- Al [Fm-3m], cleavage through a sheet of Pt on Al sites in the (111) plane, 3.63 Pt per nm² or 1 per 4 primitive cells of the plane, neutral cell, cut between atomic planes 2.30 Å apart: RPBE on rescaled r2SCAN geometries (remark: not checked against measurements) change in unrelaxed cleavage energy per Pt atom with respect to the pristine crystal 0.17 eV, maximum traction under rigid separation (estimated at the r2SCAN peak-traction opening) 12.1 GPa, relative change in cohesive strength vs. the pure crystal (estimated at the r2SCAN peak-stress separation) 12.0 %